Compound  Symmetry  Case  Method  Remark  Result
hydroxylated α-cristobalite SiO2(101) (single silanols, 4.9 OH/nm²)  -  Si atom (in C6H15O6Si; bonded to 3 O, and to O of the surface) of the adsorbed product of the step O-Si(OEt)3* + O3 → O-Si(OEt)2(OCHMe-OOOH)* (earlier: Si(OEt)4 binds at O-H and loses OEt as EtOH), adsorbate coverage of 0.61 per nm²  HSE06 ΔSCF on r²SCAN+rVV10 geometries  its lab check passed, but had no case like this; the product may have lower forms  core-level Si 2p3/2 binding energy (from the vacuum level of the adsorbate-free surface, calibrated to one measured line) 108.74 eV; core-level Si 2p3/2 binding-energy shift (relative to the substrate's own line) 0.05 eV
bare Al(111) surface  -  ordered monolayer of the amine C10H6F17N (R-NH2 → RNH2*, R = 1H,1H,2H,2H-perfluorodecyl), surface density 3.63 molecules per nm², 1 in each cell  rev-vdW-DF2  not checked against measurements; a thicker slab binds a little more weakly  reaction energy per molecule (from the uncoated surface and the gas, negative if favourable) -1.40 eV; reaction energy per area (from the uncoated surface and the gas, negative if favourable) -5.1 eV/nm²
monoclinic zirconia  P21/c  Pd on the Zr site, total magnetization (μB): 1 for q = -1, 0 for q = -2, metastable minimum for q = -2  r²SCAN + one-dimensional multiphonon theory with HSE06 coupling  a lower electronic state was found; the host also self-traps holes; other routes probably dominate; such values missed their lab check badly, and real capture can be far faster  direct multiphonon capture cross-section at 300 K (hole capture at charge -2) 2.5e-22 cm²
the reaction cyclo[CH(CH3)CH2N(CH3)2SiHO]* → cyclo[CH(CH3)CH2N(CH3)2SiO]* + H* on Ni(111)  -  -  harmonic transition-state theory on RPBE//rev-vdW-DF2  -  log10 of the forward rate constant in s⁻¹ (200 °C) 13.0; log10 of the forward rate constant in s⁻¹ (300 °C) 13.0; log10 of the forward rate constant in s⁻¹ (400 °C) 13.0; log10 of the backward rate constant in s⁻¹ (300 °C, per site at unit coverages) 9.9
OsAl  Pm-3m  free-standing 0.64 nm thick (110) film, 3 atomic layers  PBEsol + non-self-consistent spin-orbit coupling on rescaled r²SCAN geometries  -  density of states at the Fermi level 0.884 states/(eV atom)
dissociation of adsorbed TaCl5 into adsorbed TaCl4 and Cl on the Ta-covered, Si-terminated TaSi2(10-12) surface (17.7 Ta nm⁻²)  -  lateral cell area: 1.53 nm²  harmonic transition-state theory on rev-vdW-DF2  this method missed its lab check on clean surfaces' barriers; the surface itself rearranges; an adsorbed state may be short-lived; it may split as it lands; the layer has a lower arrangement that the search missed; may be too fast, as any rise to the separated fragments isn't counted  log10 of the forward rate constant in s⁻¹ (200 °C) 9.9; log10 of the forward rate constant in s⁻¹ (300 °C) 10.3; log10 of the forward rate constant in s⁻¹ (400 °C) 10.7
h-BN  P63/mmc  B on N's site, at the measured lattice, charge -1, spin 1/2, about C3v symmetry, nucleus: B with 3 N at 1.46 Å, 2.93 Å from the atom with the most spin, mean of 3 alike  PBEsol on HSE06 geometries  -  isotropic ¹¹B hyperfine coupling a 0.71 MHz; axial ¹¹B hyperfine coupling b (A∥ = a + 2b) 1.14 MHz; quadrupole coupling eQVzz/h of ¹¹B 3.45 MHz; net spin on the atom (in its Voronoi cell) 0.018 electrons
4H-silicon carbide  P63mc  complex formed by antisite Si on the C sublattice and H at an interstitial site, at a hexagonal (h) C lattice site, total spin moment 0 μB in the +1 charge state and 1 μB in the 0 charge state, a metastable rather than ground state in the +1 charge state  HISS  one charge is never the lowest (negative U); this method missed its lab check  transition level above valence band (+1/0) 2.33 eV; transition level below conduction band (+1/0) 1.35 eV
amorphous InGaZnO4 with 6.9 OH per nm²  -  band of the symmetric Si-O stretch of O bonded to Ga and Si (mixed with the bend of OH bonded to Ga and In; Ga-O stretch of O bonded to Ga and Si; one mode per cell) at the reacting site after the step O-H* + O-SiH3* → (O)2SiH2* + H2 (earlier: SiH3(NiPr2) binds at O-H and loses NiPr2 as HNiPr2), 1.2 nm² cell  rev-vdW-DF2  one small patch, and a learned potential made the glass; the product may have lower forms  mean length of the stretching bonds 1.644 Å
2H-WSe2  P63/mmc  Nb on W's site next to O on Se's site, 2H polytype, at the measured lattice, charge -1  r2SCAN meta-GGA  -  Bader charge of W (mean over 2 atoms 2.4 Å from the defect's centre) 1.27 e; Bader charge of Se (one atom 2.5 Å from the defect's centre) -0.60 e; Bader charge of Se (mean over 2 atoms 2.8 Å from the defect's centre) -0.64 e; Bader charge of Se (mean over 2 atoms 3.4 Å from the defect's centre) -0.62 e; Bader charge of W (mean over 2 atoms 3.5 Å from the defect's centre) 1.07 e; Bader charge of Se (mean over 2 atoms 3.5 Å from the defect's centre) -0.57 e
shorted FeCAP made of (001)-oriented Pca21 Hf0.5Zr0.5O2 and Mo(110) electrodes  -  8 cation planes thick, ordered alloy, bcc Mo strained to fit the film, abrupt single-domain model, polarization counted from cubic fluorite, with Mg in place of all the outermost cations and 1 O removed for each outermost cation at its top interface, polarized away from the top interface  HSE06 band edges on the r²SCAN+rVV10 line-up  this method missed its lab check; the film became distorted at an interface  electron barrier (interface that the polarization points away from) 2.91 eV; electron barrier (interface that the polarization points toward) 1.81 eV; hole barrier (interface that the polarization points away from) 2.86 eV; hole barrier (interface that the polarization points toward) 3.96 eV
second transition state in the aqueous cleavage of the B-N bond of B(NH2)2-NHB(NH2)2 (a cluster model of boron nitride) by acid hydrolysis with H3O⁺  -  3 further explicit waters, etchant at 1 mol/L, associative path; at this point: H transfer  ωB97M-V/SMD//B3LYP-D4  -  B-N Wiberg bond order (bond to the leaving group) 0.89; intrinsic atomic orbital charge on the central B 0.78 e; intrinsic atomic orbital charge on the leaving N -0.85 e
bare Ta(110)  -  ordered monolayer of the sulfonic acid C10H5F17O3S (R-SO3H → RSO3* + ½ H2, R = 1H,1H,2H,2H-perfluorodecyl), 3.26 molecules per nm², 1 per cell  rev-vdW-DF2  this kind of calculation missed its lab check; such tilts were far too large  tilt of the tails from the surface normal 36 degrees
the aqueous reaction NH2OH + GeH(OH)2(GeH3) → GeH(OH)2(ONH2) + GeH4  -  undissociated molecules at 1 mol/L in pure water, no explicit solvent  LC-ωPBE-D3(BJ)/SMD//B3LYP-D4  checked against only a few measurements  Gibbs energy of reaction at 25 °C -5.8 kJ/mol
carbon  Fd-3m  complex formed by substitutional Al and substitutional Al, most stable geometry for each charge state  DD-r²SCAN  -  lowest principal value of the elastic dipole (positive if it expands the crystal) (charge 0) 19.3 eV; middle principal value of the elastic dipole (positive if it expands the crystal) (charge 0) 61.9 eV; highest principal value of the elastic dipole (positive if it expands the crystal) (charge 0) 61.9 eV
N-on-O substitutional defect near the amorphous Al2O3/amorphous InGaZn4O7 heterointerface  -  0.0 Å into the amorphous Al2O3 from interface 1, at a site bonded to 2 Al + 2 Zn, Fermi level at the VBM of amorphous InGaZn4O7, against N2 molecules and O2 molecules  HSE06 hybrid DFT  one site in one model; a lower electronic state wasn't relaxed; includes a wider rearrangement of the stack; not checked against measurements  formation energy (charge +3) 1.01 eV